{"formula": "Ag2MgSnS4", "sg": "P-42m", "xc": "r2SCAN", "shear modulus μ [GPa]": 15, "Young modulus [GPa]": 42}
{"formula": "tetragonal Ga6AuSr", "sg": "#123", "xc": "r2SCAN", "shear modulus μ [GPa]": 23, "Young modulus [GPa]": 61}
{"formula": "orthorhombic Pd5Fe3", "sg": "#65", "xc": "r2SCAN", "shear modulus μ [GPa]": 66, "Young modulus [GPa]": 177}
{"formula": "monoclinic NiLa4Si5O18", "sg": "#6", "xc": "r2SCAN", "shear modulus μ [GPa]": 28, "Young modulus [GPa]": 72}
{"formula": "monoclinic Al2Ge2O7", "sg": "#15", "xc": "r2SCAN+rVV10", "shear modulus μ [GPa]": 67, "Young modulus [GPa]": 170}
{"formula": "tetragonal AlInZnSe4", "sg": "#82", "xc": "r2SCAN+rVV10", "shear modulus μ [GPa]": 23, "Young modulus [GPa]": 58}
{"formula": "hexagonal Hg3Ca", "sg": "#194", "xc": "r2SCAN+rVV10", "shear modulus μ [GPa]": 13, "Young modulus [GPa]": 37}
{"formula": "calcite-type titanium borate", "xc": "r2SCAN", "shear modulus μ [GPa]": 78, "Young modulus [GPa]": 205}
{"formula": "monoclinic Ta2Se", "sg": "#12", "xc": "r2SCAN", "shear modulus μ [GPa]": 69, "Young modulus [GPa]": 179}
{"formula": "tetragonal AlHg2CuS4", "sg": "#82", "xc": "r2SCAN", "shear modulus μ [GPa]": 24, "Young modulus [GPa]": 64}
{"formula": "monoclinic Ga3CuMg3", "sg": "#12", "xc": "r2SCAN", "shear modulus μ [GPa]": 29, "Young modulus [GPa]": 75}
{"formula": "hexagonal RhGdTe", "sg": "#186", "xc": "r2SCAN", "shear modulus μ [GPa]": 28, "Young modulus [GPa]": 77}
{"formula": "NaBa3Ir2O9", "sg": "P63/mmc", "xc": "r2SCAN", "shear modulus μ [GPa]": 34, "Young modulus [GPa]": 90}
{"formula": "Mg4TiN4", "sg": "P-1", "xc": "r2SCAN+rVV10", "shear modulus μ [GPa]": 76, "Young modulus [GPa]": 191}
{"formula": "monoclinic Al2Se2S", "sg": "#9", "xc": "r2SCAN", "shear modulus μ [GPa]": 24, "Young modulus [GPa]": 57}
{"formula": "hexagonal CuDyGe", "sg": "#186", "xc": "r2SCAN", "shear modulus μ [GPa]": 56, "Young modulus [GPa]": 140}
{"formula": "monoclinic Ta3Hf2Si4", "sg": "#14", "xc": "r2SCAN", "shear modulus μ [GPa]": 122, "Young modulus [GPa]": 303}
{"formula": "Co3Ni8", "sg": "C2/m", "xc": "r2SCAN", "shear modulus μ [GPa]": 102, "Young modulus [GPa]": 266}
{"formula": "MgBeSn2As4", "sg": "I-4", "xc": "r2SCAN+rVV10", "shear modulus μ [GPa]": 33, "Young modulus [GPa]": 84}
{"formula": "tetragonal BiIn2P", "sg": "#122", "xc": "r2SCAN", "shear modulus μ [GPa]": 24, "Young modulus [GPa]": 62}
{"formula": "hexagonal Zn2Y2Te", "sg": "#187", "xc": "r2SCAN", "shear modulus μ [GPa]": 37, "Young modulus [GPa]": 95}
{"formula": "hexagonal Co3Ta4", "sg": "#191", "xc": "r2SCAN+rVV10", "shear modulus μ [GPa]": 119, "Young modulus [GPa]": 302}
{"formula": "glaserite-type K3Na(SeO4)2", "sg": "P-3m1", "xc": "r2SCAN+rVV10", "shear modulus μ [GPa]": 23, "Young modulus [GPa]": 58}
{"formula": "tetragonal BaSe3 (barium triselenide)", "sg": "#113", "xc": "r2SCAN", "shear modulus μ [GPa]": 20, "Young modulus [GPa]": 51}
{"formula": "orthorhombic NiCa2LiN2", "sg": "#47", "xc": "r2SCAN", "shear modulus μ [GPa]": 46, "Young modulus [GPa]": 118}
{"formula": "hexagonal Bi3Sc4Te", "sg": "#194", "xc": "r2SCAN+rVV10", "shear modulus μ [GPa]": 38, "Young modulus [GPa]": 97}
{"formula": "Bi3AsSe3", "sg": "P21/m", "xc": "r2SCAN", "shear modulus μ [GPa]": 12, "Young modulus [GPa]": 30}
{"formula": "full-Heusler SnTiNi2", "xc": "PBEsol", "shear modulus μ [GPa]": 42, "Young modulus [GPa]": 116}
{"formula": "orthorhombic HgMg2Te3", "sg": "#44", "xc": "r2SCAN+rVV10", "shear modulus μ [GPa]": 13, "Young modulus [GPa]": 35}
{"formula": "monoclinic Ga3Fe7", "sg": "#12", "xc": "r2SCAN", "shear modulus μ [GPa]": 50, "Young modulus [GPa]": 135}
{"formula": "orthorhombic RuWP", "sg": "#62", "xc": "r2SCAN", "shear modulus μ [GPa]": 111, "Young modulus [GPa]": 296}
{"formula": "CrVO4-type titanium(III) phosphate", "xc": "r2SCAN+U", "shear modulus μ [GPa]": 66, "Young modulus [GPa]": 165}